compound & symmetry & case & theory & remark & result \\
\hline
Mo3Fe5 & Im-3m & ε_biax = +1.2% in the (111) plane & SevenNet-l3i5 (machine-learned potential) & - & average volume per atom 13 Å³ per atom \\
Pb4S2SeTe & Pm & ε_biax = +2.25% in the (100) plane & rev-vdW-DF2 & - & ΔE vs. the undeformed cell 5.057 meV atom⁻¹; mean in-plane normal stress in the tension-positive convention 1.189 GPa \\
ScSbSe2Te & R3m & - & LDA & without LO-TO splitting & maximum zone-center phonon frequency (no LO-TO splitting) 258 cm^-1 \\
AlIn3Sb3As & Pm & uniaxial [010] strain of +2.4% & GGA-PBE & - & ΔE vs. the undeformed cell 3.045 meV atom⁻¹; uniaxial stress (tension positive) 1.138 GPa \\